Calculated properties

1. otherwise H-passivated Si(001)-2×1 surface with non-rebonded SB steps, reaction CH3* + H* → CH4(g) (recombinative desorption) at two neighbouring atoms of a step's edge (Si-CH3 and Ge-H), 4.73 nm² surface cell: r²SCAN+rVV10 (remark: not checked against measurements; a state with two lone dangling bonds may have a lower, spin-polarized form; its electronic state is in doubt) ΔE_rxn (separated products) 1.68 eV, reaction energy to the adsorbed products, before desorption 1.54 eV, energy needed to release the adsorbed product into the gas phase 0.14 eV